one Ru atom on free-standing pristine graphene sheet under 4% biaxial tension, at its adsorption site | r2SCAN+rVV10 (remark: this method missed its lab check) | distance of the atom from the monolayer mid-plane 1.67 Å
Li (single atom) / free-standing 1L h-BN with tetravacancy (1 N + 3 adjacent atoms missing), at the minimum-energy position | r2SCAN+rVV10 | distance of the atom from the monolayer mid-plane 0.04 Å | Bader charge on the Li atom 0.93 e | Hirshfeld magnetic moment of Li 0.01 μB | net spin magnetization 3 μB | shortest Li-N distance 2.06 Å | shortest Li-B distance 2.37 Å
Zr adatom on a free-standing 1H-MoSe2 monolayer with a V_Se2 column vacancy (top and bottom Se of the same column missing), at the saddle point for penetration through the sheet | r2SCAN+rVV10 | distance of the atom from the monolayer mid-plane 0.85 Å | Bader charge on the Zr atom 1.30 e | Hirshfeld magnetic moment of Zr 0.00 μB | net spin magnetization 0 μB | shortest Zr-Mo distance 2.58 Å | shortest Zr-Se distance 2.71 Å
isolated Mn atom on a suspended pristine 1T-HfS2 monolayer, at its adsorption site | r2SCAN+rVV10 (remark: this method missed its lab check) | distance of the atom from the monolayer mid-plane 2.25 Å
Sc (single atom) / free-standing pristine 1L 1H-MoSe2, at its adsorption site | r2SCAN+rVV10 (remark: this method missed its lab check) | distance of the atom from the monolayer mid-plane 3.43 Å
one Ir atom on free-standing single-layer 1H-MoS2 with 2 S vacancies at nearest separation across the two faces, at +2% (tensile) biaxial strain, at its adsorption site | r2SCAN+rVV10 (remark: this method missed its lab check) | distance of the atom from the monolayer mid-plane 1.62 Å
one Ar atom on free-standing graphene with a ten-atom hole (two fused rings) whose 8 rim atoms each carry one H, at its physisorption site | r2SCAN+rVV10 | guest–midplane distance 2.17 Å | lateral offset from the center of the defect 0.15 Å | Ar Bader charge 0.00 e | minimum guest-to-sheet argon–hydrogen distance r_min 3.06 Å | minimum guest-to-sheet argon–carbon distance r_min 3.75 Å | maximal single-atom displacement in the host sheet 0.20 Å
one V atom on free-standing pristine monolayer 1T-TiS2, at the transition state for passing through | r2SCAN+rVV10 | distance of the atom from the monolayer mid-plane 0.30 Å | Bader charge on the V atom 1.27 e | Hirshfeld magnetic moment of V 0.65 μB | net spin magnetization 1 μB | shortest V-S distance 2.20 Å | shortest V-Ti distance 2.50 Å
one Nb atom on free-standing graphene with a divacancy whose 4 rim atoms are replaced by O, at the transition state for passing through | r2SCAN+rVV10 | distance of the atom from the monolayer mid-plane 0.19 Å | Bader charge on the Nb atom 1.66 e | Hirshfeld magnetic moment of Nb 1.62 μB | net spin magnetization 3 μB | shortest Nb-O distance 1.93 Å | shortest Nb-C distance 2.10 Å
Rh adatom on freestanding 1H-MoS2 (monolayer) with a triple S-column vacancy around one ring, at the saddle point for penetration through the sheet | r2SCAN+rVV10 | distance of the atom from the monolayer mid-plane 0.00 Å | Bader charge on the Rh atom -0.60 e | Hirshfeld magnetic moment of Rh 0.17 μB | net spin magnetization 3 μB | shortest Rh-Mo distance 2.27 Å | energy penalty for distorting the sheet 1.41 eV
Hf (single atom) / free-standing pristine 1L 1H-MoTe2, at its adsorption site | r2SCAN+rVV10 (remark: this method missed its lab check) | distance of the atom from the monolayer mid-plane 3.56 Å
one Ne atom on free-standing graphene with a divacancy whose 4 rim atoms are replaced by O, at its physisorption site | r2SCAN+rVV10 | guest–midplane distance 2.36 Å | lateral offset from the center of the defect 0.06 Å | Ne Bader charge -0.01 e | minimum guest-to-sheet neon–oxygen distance r_min 3.01 Å | minimum guest-to-sheet neon–carbon distance r_min 3.44 Å | maximal single-atom displacement in the host sheet 0.01 Å
one Zr atom on free-standing graphene with a N-substituted C monovacancy (3 N atoms replacing the rim atoms), at the saddle point for penetration through the sheet | r2SCAN+rVV10 | distance of the atom from the monolayer mid-plane 1.34 Å | Bader charge on the Zr atom 1.75 e | shortest Zr-N distance 1.91 Å | shortest Zr-C distance 2.57 Å | energy penalty for distorting the sheet 4.44 eV
one Si atom on free-standing graphene with a divacancy, at the transition state for passing through | r2SCAN+rVV10 | guest–midplane distance 1.58 Å | Si Bader charge 1.35 e | magnetic moment in the PAW sphere of Si 0.00 μB | minimum guest-to-sheet silicon–carbon distance r_min 1.95 Å | maximal single-atom displacement in the host sheet 0.31 Å | ΔE_def of the membrane 2.06 eV
Cs single atom on divacancy-defective freestanding h-BN monolayer, at the saddle point for penetration through the sheet | r2SCAN+rVV10 | distance of the atom from the monolayer mid-plane 0.15 Å | Bader charge on the Cs atom 0.82 e | Hirshfeld magnetic moment of Cs 0.12 μB | net spin magnetization 1 μB | shortest Cs-B distance 2.24 Å | shortest Cs-N distance 2.29 Å
lone platinum atom on a free-standing one-layer 1T-HfS2 membrane with two S vacancies, one in each face and as near each other as possible, at the saddle point for penetration through the sheet | r2SCAN+rVV10 | distance of the atom from the monolayer mid-plane 0.16 Å | Bader charge on the Pt atom -1.06 e | Hirshfeld magnetic moment of Pt 0.00 μB | net spin magnetization 0 μB | shortest Pt-Hf distance 2.48 Å | energy penalty for distorting the sheet 0.69 eV
one He atom on free-standing pristine monolayer InSe, in its well within the opening | r2SCAN+rVV10 | guest–midplane distance 0.01 Å | He Bader charge -0.07 e | minimum guest-to-sheet helium–indium distance r_min 2.79 Å | pore expansion (mean in-plane displacement of the nearest atoms away from the guest) 0.11 Å | maximal single-atom displacement in the host sheet 0.11 Å | total magnetic moment μ_tot (spin contribution) 0.00 μB
one Sc atom on unsupported monolayer h-BN with one missing B atom, at its adsorption site | r2SCAN+rVV10 (remark: this method missed its lab check) | distance of the atom from the monolayer mid-plane 1.36 Å
single Cu atom on unsupported graphene with a six-carbon hole (one ring) functionalized with H, one per rim atom on all 6 rim atoms, at the saddle point for penetration through the sheet | r2SCAN+rVV10 (remark: the top is a crossing of two electronic states) | distance of the atom from the monolayer mid-plane 0.13 Å | Bader charge on the Cu atom 0.51 e | shortest Cu-H distance 1.82 Å | shortest Cu-C distance 1.98 Å | energy penalty for distorting the sheet 1.85 eV
lone zinc atom on a free-standing one-layer 1T-ZrS2 membrane with two S vacancies, one in each face and as near each other as possible, at its adsorption site | r2SCAN+rVV10 (remark: this method missed its lab check) | distance of the atom from the monolayer mid-plane 1.50 Å
one V atom on free-standing graphene with a divacancy whose 4 rim atoms are replaced by N and O in turn, where it lands | r2SCAN+rVV10 (remark: this method missed its lab check) | distance of the atom from the monolayer mid-plane 0.58 Å
one V atom on substrate-free monolayer 1H-WS2 with a W-centred vacancy complex that includes all six S neighbours, three from each face, at its adsorption site | r2SCAN+rVV10 (remark: this method missed its lab check) | distance of the atom from the monolayer mid-plane 0.00 Å
Y adatom on a free-standing 1H-NbS2 monolayer with a V_S2 column vacancy (top and bottom S of the same column missing), at its adsorption site | rev-vdW-DF2 (remark: the same calculation in r2SCAN+rVV10 missed its lab check) | distance of the atom from the monolayer mid-plane 2.49 Å
one Sn atom on substrate-free monolayer 1H-MoS2 with a Mo-centred vacancy complex that includes all six S neighbours, three from each face, at its adsorption site | r2SCAN+rVV10 (remark: this method missed its lab check) | distance of the atom from the monolayer mid-plane 0.01 Å